wurtzite aluminum nitride, Ca-Zn pair (Ca(Al)–Zn(Al)), global-minimum configuration found for each charge state / r2SCAN meta-GGA (remark: the spin is unsure; not checked against measurements) / relaxation volume (charge +1, Fermi level at the valence band top): 15.4 Å³ / relaxation volume (charge +1, Fermi level at the conduction band bottom): 22.1 Å³ / slope of the formation energy with tensile biaxial strain in the (001) plane (charge +1, Fermi level at the valence band top): -286 meV/% / slope of the formation energy with tensile strain under uniaxial stress along [100] (charge +1, Fermi level at the valence band top, minimum over orientations): -104 meV/% / slope of the formation energy with tensile strain under uniaxial stress along [100] (charge +1, Fermi level at the valence band top, maximum over orientations): -101 meV/%
diamond cubic silicon, Bi-Bi pair (Bi(Si)–Bi(Si)), spin state with total moment 0 μB for defect charge +2 and 1 μB for defect charge +1 / HSE06 hybrid DFT (remark: one charge is never the lowest (negative U); the pair isn't bound at some charges; depends on the cell's size; such values missed their lab check) / relaxation energy (charge +2, from the geometry of charge +1): 0.01 eV / Huang Rhys factor (charge +2, from the geometry of charge +1): 0.55 / effective phonon energy (charge +2, along the +2/+1 configuration coordinate): 25 meV / relaxation energy (charge +1, from the geometry of charge +2): 0.01 eV / Huang Rhys factor (charge +1, from the geometry of charge +2): 0.53 / effective phonon energy (charge +1, along the +2/+1 configuration coordinate): 24 meV
aqueous reaction of the OH⁻ ion with B(OH)₂-OSi(OH)₃ (a model cluster for borosilicate glass) that breaks the B–O bond, no added explicit water, 1 mol L⁻¹ etchant, associative reaction path / B3LYP-D4/C-PCM (remark: this method missed its lab check; with so few waters the barrier may be far off) / Gibbs energy rise at 25 °C (between the two points that set ωB97M-V's barrier): 48.5 kJ/mol
anatase TiO2 (I41/amd), vacancy of Ti, net spin 2 μB at charge 0 and 1 μB at charge -1, in a metastable form at charge -1 / HSE06 + one-dimensional multiphonon theory (remark: one charge is never the lowest (negative U); the host also self-traps holes; from an extrapolated curve; other routes probably dominate; such values missed their lab check badly, and real capture can be far faster) / direct multiphonon capture cross-section at 300 K (hole capture at charge -1): 9.1e-17 cm² / direct multiphonon capture cross-section at 150 K (hole capture at charge -1): 1.1e-16 cm² / direct multiphonon capture cross-section at 450 K (hole capture at charge -1): 9.3e-17 cm² / direct multiphonon capture coefficient at 300 K (hole capture at charge -1): 8.8e-10 cm³/s / activation energy of the capture cross-section near 300 K (hole capture at charge -1): 0.00 eV
hydroxylated α-Al2O3(0001), with 15.3 bridging OH per nm², reaction O-H* + SiI4 → O-SiI3* + HI (first ligand exchange), 1.37 nm² cell / r2SCAN+rVV10 / highest occupied level of the slab (before the step, relative to vacuum): -5.57 eV / lowest unoccupied level of the slab (before the step, relative to vacuum): -0.60 eV / highest occupied level of the slab (after the step, with any gaseous product gone, relative to vacuum): -6.18 eV / lowest unoccupied level of the slab (after the step, with any gaseous product gone, relative to vacuum): -2.74 eV
interstitial H near the interface of GeO2 on Ge(111), 1.2 Å into the amorphous GeO2 from interface 1, bonded to 1 O at charge +1, bonded to 1 O at charge -1 / HSE06 hybrid DFT (remark: one site in one model; the H stays a proton, with its electrons on the stack's own atoms) / net spin moment (charge state 0): 1 μB / length of the H atom's shortest bond, to O (charge state 0): 0.974 Å / intrinsic atomic orbital (IAO) charge of the H atom (charge state 0): 0.38 e / largest Hirshfeld spin of one atom, on Ge (charge state 0): 0.44 μB
silicon carbodiimide nitride (Si₂CN₄) (Aea2, no. 41), Ag-on-Si substitution / DD-RSH-CAM (remark: less sure for a partly filled d or f shell) / transition level above valence band (-2/-3): 4.35 eV / transition level below conduction band (-2/-3): 3.11 eV
amorphous InGaZnO₄ surface model (OH coverage = 6.9 nm⁻²), loss peak (mostly the O-H stretch of OH bonded to Ga and In) in the infrared difference spectrum (after less before, reacting groups only, field normal to the surface, 20 cm-1 line width) of the step O-H* + WF6 → O-WF5* + HF, A_cell = 1.2 nm² / r2SCAN+rVV10 (remark: not checked against measurements; one small patch, and a learned potential made the glass; the product may have lower forms) / infrared intensity lost (per cell, as that of one line of the same height): 23 km/mol
C–SiI₃ bond scission in cyclo[C(CH₂CH₃)(SiI₃)CHCHCHCH]* giving (EtCp)* + SiI₃* on Ni/Si-terminated NiSi(010) (lattice axes b < a < c) / r2SCAN+rVV10//rev-vdW-DF2 (remark: the same calculation in rev-vdW-DF2 missed its lab check; the surface itself rearranges) / activation barrier from the adsorbed reactant: 0.84 eV / energy of the transition state relative to the gas-phase reactant: -1.69 eV
gaseous Hf(NMe2)3(SMe), name: tris(dimethylamido)(methanethiolato)hafnium / PBE0-D3(BJ)//ωB97X-D3(BJ) (remark: not checked against measurements) / vertical ionization energy: 7.42 eV / adiabatic ionization energy: 7.04 eV
polar orthorhombic Pca2₁ HfO₂ with Si on an Hf site paired with a vacant O site at the 180° domain wall on (100), reversed-tetragonal wall with registered polar layers, Q = 0, defect parts at (0, 0, 0) and (0.25, -0.25, 0.25) in the non-polar parent's cell, O on a 3-fold site, one defect per 51 Å² of domain wall, DW motion with oxygen crossing the cation layer / LDA on r2SCAN+rVV10 geometries (remark: not checked against measurements) / barrier for the same area of wall without the defect: 0.124 eV
bare CoSi2(111), ending in a Si-Co-Si trilayer, ordered monolayer of the carboxylic acid C5H10O2 (R-COOH → RCOO* + ½ H2, R = butyl), coverage 4.1 molecules nm⁻², 2 per surface cell / r2SCAN+rVV10 on rev-vdW-DF2 geometries (remark: not checked against measurements) / reaction energy per molecule (from the uncoated surface and the gas, negative if favourable): -1.76 eV / work function of the uncoated surface: 5.34 eV
hydroxylated m-HfO₂(-111) with 2.3 terminal and 2.3 bridging OH groups per nm², band of the Hf-O stretch of OH bonded to two Hf (the lower in wavenumber of 2 such; one mode per cell) at the reacting site before the step O-H* + O-HfCl3* → (O)2HfCl2* + HCl (earlier: HfCl4 binds at O-H and loses Cl as HCl), A_cell = 1.3 nm² / DFT (PBEsol) / mean length of the stretching bonds: 2.143 Å
bare hexagonal La₂O₃(0001), ordered monolayer of the thiol C8H18S (R-SH → RS* + H*, R = octyl, H* on a surface anion) / r2SCAN+rVV10 on rev-vdW-DF2 geometries (remark: not checked against measurements; a small difference, which magnifies errors; at one density or more, includes a rearrangement of the surface) / reaction energy per added molecule (on going from 2.99 to 3.74 per nm², negative if favourable): -3.3 eV / reaction energy per added molecule (on going from 3.74 to 4.99 per nm², negative if favourable): -0.3 eV
rhodium silicide (RhSi) (Pnma, no. 62), Br interstitial, other low-energy position, Br in place of a host Si pushed off-site, Br neighbors Rh ×6 and Si ×3, Br offset 0.09 Å from the nearest regular Si lattice site / r2SCAN meta-GGA (remark: not checked against measurements; the lowest interstitial has a host atom off its site, which may take a high barrier to reach; the small cell strains the interstitial, raising its energy) / relative energy (above r2SCAN's most stable site, which has Br next to 6 Rh and 4 Si, host Si displaced off the lattice sites; without zero-point energy): 0.08 eV
amorphous phase of In₂O₃, reaction In-O + CH3OH → In-OCH3 + H-O of one molecule with one In-O bond, at a 2.12 Å bond chosen for low product energy, attacked In: 6 O, leaving O: 4 In at 94°, 94° and 115° to the bond / rev-vdW-DF2 on r2SCAN+rVV10 geometries (remark: the same calculation in r2SCAN+rVV10 missed its lab check on reaction energies; a learned potential made the glass; other bonds change too; the search is unsure in glasses with a metal; the molecule splits at another bond first; the attacked bond doesn't fully break) / reaction energy (from the free gas and the empty glass, negative if favourable): 1.12 eV
CO2 adsorbed on Rh(211) precovered with 9.4 CO per nm², 1.07 nm² cell / optB88-vdW//rev-vdW-DF2 (remark: the same calculation in rev-vdW-DF2 missed its lab check on clean surfaces; it binds differently on the clean surface) / change in adsorption energy from the clean surface (positive if weaker): 0.38 eV
CO2 adsorbed on Ir(100) / RPBE//rev-vdW-DF2 (remark: the same calculation in rev-vdW-DF2 missed its lab check) / adsorption energy (negative if bound): 0.64 eV / formation energy (against H2O(g), CH4(g) and H2(g)): 2.65 eV
the reaction Ru(CH3C(CH2)CH3)Cl3* → RuCl3* + CH3C(CH2)CH3* on Al/Ru-terminated RuAl(110) / harmonic transition-state theory on r2SCAN+rVV10//rev-vdW-DF2 (remark: the same calculation in rev-vdW-DF2 missed its lab check on barriers; the barrier may be far too high, as the path may not begin at the reactant's lowest pose; the slab's lower magnetic state isn't used) / log10 of the forward rate constant in s⁻¹ (200 °C): 8.5 / log10 of the forward rate constant in s⁻¹ (300 °C): 9.4 / log10 of the forward rate constant in s⁻¹ (400 °C): 10.1 / log10 of the backward rate constant in s⁻¹ (300 °C, per site at unit coverages): 9.6
pristine (110) face of NiAl, ordered monolayer of the carboxylic acid C13H26O2 (R-COOH → RCOO* + ½ H2, R = dodecyl), coverage 4.33 molecules nm⁻², 1 per surface cell / rev-vdW-DF2 (remark: this kind of calculation missed its lab check; such changes were mostly too negative) / change in work function on coating: -1.82 eV
beta-silicon nitride, Tc-on-Si substitution, charge +2, spin 1/2, about Cs symmetry, nucleus: Si with 4 N at 1.71 to 1.79 Å, 3.16 Å from the atom with the most spin / r2SCAN on HSE06 geometries / net spin on the atom (in its Voronoi cell): 0.006 electrons
a regular Si atom (as a self-trapping site) near the interface of SiO2 on Si3N4, 5.4 Å into the amorphous Si3N4 from interface 1, at a site bonded to 4 N / r2SCAN meta-GGA (remark: one site in one model; shallow levels aren't counted; the carrier is trapped on other atoms nearby) / stable charge with the Fermi level at the VBM of amorphous Si3N4: 0.00 e / stable charge with the Fermi level at the CBM of amorphous Si3N4: -2 e
ruthenium (Ru) (P6₃/mmc, no. 194), interstitial C paired with Cu substituting for Ru, supercell of 96 sites, pair distance 1.96 Å, 4 shared host neighbours, C with 5 neighbouring Ru / PBEsol on rescaled r2SCAN geometries (remark: not checked against measurements) / binding energy (positive if they attract): 0.186 eV
amorphous In-Zn-O with In:Zn = 1:1, Zn atom (bonded to 4 O; 3.16 Å from the defect) at interstitial H (charge -1; as H on metal; nearest metals In at 1.8 Å, In at 1.9 Å, Zn at 2.9 Å, Zn at 3.0 Å and Zn at 3.2 Å) / r2SCAN meta-GGA (remark: such values missed their lab check; a learned potential made the glass; usually not the lowest form at this charge; the sign means little, as η is near 1) / quadrupole coupling C_Q of ⁶⁷Zn: -24.2 MHz / field-gradient asymmetry η: 0.99
hydroxylated wurtzite ZnO(0001) with a bridging OH density of 5.6 × 10¹⁴ cm⁻², C atom (bonded to O and 2 C) of intact adsorbed acetylacetone (enol), surface coverage 0.92 nm⁻² / r2SCAN ΔSCF on r2SCAN+rVV10 geometries (remark: not checked against measurements; the slab has an unscreened polarization field; at best metastable, as a reacted form is lower; a bond of the surface opens) / initial-state part of the C 1s shift (relative to C bonded to O and 2 C in gaseous Hacac, 1.25, 1.43 and 1.50 Å from its heavy neighbours): -1.14 eV
molybdenum monocarbide (MoC) (P-6m2, no. 187), Ge-on-C substitution / optB86b-vdW on r2SCAN geometries (remark: not checked against measurements) / solution energy (against bulk Ge and diamond): 3.81 eV
bare, unpassivated (100) TiN, surface N atom (bonded to 5 Ti, and to Si of the adsorbate; level with the adsorbate-free surface's top heavy atom) beside intact adsorbed SiH2, surface coverage 0.86 nm⁻² / r2SCAN ΔSCF on r2SCAN+rVV10 geometries (remark: its lab check passed, but had no case like this) / core-level N 1s binding energy (from the Fermi level, calibrated to one measured line): 397.53 eV / core-level N 1s binding-energy shift (relative to the substrate's own line): 0.31 eV / initial-state part of the N 1s shift (relative to the substrate's own line): 0.16 eV / final-state (screening) part of the N 1s shift (relative to the substrate's own line): 0.15 eV
a single W adatom on graphene under 1.5% of biaxial tension / transition-state theory on rev-vdW-DF2 (remark: the same calculation in r2SCAN+rVV10 missed its lab check on barriers; relaxed in another spin state, of nearly the same energy; assumes that the spin changes freely along the path; functionals disagree on its spin; the prefactor is assumed, and may be tenfold off) / rate per path of hopping in the easiest direction (25 °C): 1.5e+10 s⁻¹ / rate per path of hopping in the easiest direction (100 °C): 6.5e+10 s⁻¹ / rate per path of hopping in the easiest direction (250 °C): 3.6e+11 s⁻¹
five-coordinate site of α-AlF₃(01-12), ligand transfer F* + Ga(NMe2)3 → NMe2* + GaF(NMe2)2, which hands NMe2 to a top Al atom (originally bonded to 5 F), A = 1.92 nm² per surface cell / r2SCAN+rVV10 (remark: not checked against measurements; other bonds change too) / reaction energy (from the separated reactants to the separated products): 0.67 eV / desorption energy of the gaseous product: 3.34 eV
amorphous oxide with a metal composition of In:Ga:Zn = 10:1:1, In atom (bonded to 6 O; to 5 O without the defect; 2.68 Å from the defect) at interstitial H (charge -1; as a hydroxyl; nearest metals In at 2.7 Å, In at 2.8 Å, In at 2.8 Å, In at 3.0 Å and In at 3.0 Å) / HSE06 on r2SCAN geometries (remark: such values missed their lab check, which had only other elements; a learned potential made the glass; metals trap two of the electrons, and in HSE06 such forms are almost never as stable as charge +1; includes a lasting rearrangement of the glass) / quadrupole coupling C_Q of ¹¹⁵In: 241 MHz
gas-phase dissociation Ti(MeCp)H3⁻ → TiH3 + MeCp⁻ / ωB97M-V//ωB97X-D3(BJ) (remark: not checked against measurements; unsure, as CCSD(T) disagrees) / dissociation energy at 0 K: 3.39 eV
bare Co(0001), ordered monolayer of the phosphonic acid C12H11O3P (R-PO(OH)2 → RPO3H* + ½ H2, R = biphenyl-4-yl), 3.17 molecules per nm², 1 per cell / optB88-vdW on rev-vdW-DF2 geometries (remark: not checked against measurements) / reaction energy per molecule (from the uncoated surface and the gas, negative if favourable): -2.72 eV